Calculated properties

Compound & Case & Functional & Remark & Result \\
\hline
reaction Ti(CH3)2Cp2* → Ti(CH2)(CH3)Cp2* + H* on N/Ti-terminated TiN(100) & - & r²SCAN+rVV10//rev-vdW-DF2 & this method puts whole depositions too far uphill & energy change of the surface reaction, each species adsorbed on its own 0.77 eV \\
the reaction HF* → F* + H* on Al-terminated Al3Ta(110) precovered with 17.2 F per nm² & 1.4 nm² cell & harmonic transition-state theory on rev-vdW-DF2 & this method missed its lab check on clean surfaces' barriers; the surface itself rearranges; the layer rearranges into a lower form than its reference; the layer has a lower arrangement that the search missed; counts from the reactant's rearranged layer; the top may be too high, as its layer is in a higher form than the reactant's; may include a further rebuilding of the surface; the layer is metastable & log10(k_1/s⁻¹), forward step, T = 200 °C -0.3; log10(k_1/s⁻¹), forward step, T = 300 °C 2.0; log10(k_1/s⁻¹), forward step, T = 400 °C 3.7; base-10 logarithm of the per-site reverse rate constant in s⁻¹ at 300 °C and unit coverages -6.9 \\
the reaction Ru(EtCp)(dmpd)* + O* → Ru(CH3C(CH)CHC(CH2)CH3)(EtCp)* + OH* on Ru(10-15) precovered with 5.9 O per nm² & 1.69 nm² cell, dmpd: 2,4-dimethylpentadienyl & rev-vdW-DF2 & this method missed its lab check on clean surfaces' barriers; the layer rearranges into a higher form than its reference, and a lower one may exist; the barrier may be far too high, as the path may not begin at the reactant's lowest pose; the search may have missed a lower arrangement of the layer & ΔE‡ from the separately adsorbed reactants 2.04 eV \\
amorphous InGaZnO₄ quenched at 3 K/ps & Zn atom (bonded to 3 O at 1.88 to 1.95 Å), defect-free, quenched sample 6 & r2SCAN & such values missed their lab check; a learned potential made the glass & ⁶⁷Zn NQCC (C_Q) 53.6 MHz; electric field gradient asymmetry parameter 0.19 \\
polar orthorhombic (Pca21) HfO2 with Y on 6.25% of the cation sites and Nb on 6.25% of the cation sites & clamped to the polar phase's (001) plane at +2% biaxial strain, in its own lowest orientation, one quasi-random Hf28Y2Nb2O64 cell & r2SCAN & not checked against measurements & total energy difference with respect to the Pca2_1 ferroelectric film -12.3 meV per formula unit \\
ZnF2(110) with one added ZnF2 unit & reaction Zn* + 2 F* + HCOOH(g) → ZnF(HCOO)(g) + HF(g) at the added Zn atom (originally bonded to 5 F), 1.65 nm² cell & ωB97M-V//r²SCAN+rVV10 & r2SCAN+rVV10 missed its lab check on which materials etch & overall reaction energy, normalised to the number of atoms removed 2.22 eV \\
fluorinated (1̄11) face of monoclinic-phase HfO₂ carrying 18.3 fluorine atoms per square nanometer & O atom (bonded to H and C; donating an H bond to F) of intact adsorbed CF3COOH, coverage 0.76 per nm² & r²SCAN on r²SCAN+rVV10 geometries & the surface is metastable, as it has a lower form; a bond of the surface opens & atoms-in-molecules (AIM) charge on O in the ground state -1.20 e; final-state partial charge on O from Bader analysis, including the charge of the core hole -0.72 e; Bader electrons gained by the adsorbate upon core-hole creation (overestimates the charge transfer) 0.13 \\
atomic silicon occupying a subsurface interstice of aluminum/ruthenium-terminated RuAl(110) & 1.3 Si atoms/nm², most stable site 2.15 to 4.3 Å deep & RPBE on rescaled rev-vdW-DF2 geometries & the same calculation in rev-vdW-DF2 missed its lab check on pure metals; metastable, as a structure with a displaced host atom lies over 1 eV lower & absorption energy (Si taken from solid Si, negative if exothermic) 3.55 eV; energy relative to the Si adatom 4.60 eV \\
gaseous NbCl5(thf)⁻ & doublet, anion of: pentachloro(tetrahydrofuran)niobium & ωB97X-D3(BJ) & - & Hirshfeld atomic charge of Nb 0.57 e; Hirshfeld q_min(Cl) -0.35 e; maximum Hirshfeld atomic charge q_max(Cl) -0.32 e; HPA charge on the THF ligand 0.07 e; Hirshfeld spin on Nb 0.80; lowest spin population on an individual chlorine atom from Hirshfeld analysis 0.01 \\
α-cristobalite SiO₂(101) with 4.9 Q³ silanols/nm² & O atom (in C7H9MgO3; bonded to C and O; one of 2 alike) of the adsorbed product of the step O-Mg(EtCp)* + O3 → O-Mg(EtCpO3)* (earlier: Mg(EtCp)2 binds at O-H and loses EtCp as EtCpH), coverage 0.61 per nm² & r²SCAN ΔSCF on r²SCAN+rVV10 geometries & not checked against measurements; the product may have lower forms; less sure, as electrons probably drifted into a level that the hole pulls down & O 1s binding energy shift relative to O bonded to O in gas-phase O₃ -3.73 eV; screening contribution to the O 1s binding energy shift vs. O bonded to O in gaseous O₃ -1.67 eV \\
amorphous In-Ga-Zn oxide (In:Ga:Zn = 1:2:1) & O atom (bonded to 1 In and 2 Ga; 3.10 Å from the defect) at an O vacancy with one H 3.3 Å away (charge -1; as H on metal; the missing O was bonded to 2 Ga and 1 Zn; the metals nearest to the vacant site are In at 1.5 Å, Ga at 1.8 Å, Zn at 2.1 Å, In at 3.2 Å and Ga at 3.3 Å) & LAK on r²SCAN geometries & such values missed their lab check; a learned potential made the glass; metals trap two of the electrons, and in HSE06 such forms are almost never as stable as charge +1 & ¹⁷O QCC (C_Q) 4.12 MHz \\
β-Si₃N₄ (0001) surface with NH₂ and NH densities of 6.0 and 6.0 nm⁻², respectively & reaction N-SiH(NMe2)2* + NH2 → N-SiH(NH2)(NMe2)* + NMe2 (ligand's substitution by a radical; following N-H* + SiH(NMe2)3 → N-SiH(NMe2)2* + HNMe2; the grafted Si is bonded to one NH of the surface), 1.50 nm² cell & RPBE//r²SCAN+rVV10 & not checked against measurements & net reaction energy including product desorption, from separated reactants to separated products -1.02 eV; energy of the adsorbed products relative to the separated reactants, before desorption -0.96 eV; energy of desorption of the gaseous product -0.06 eV \\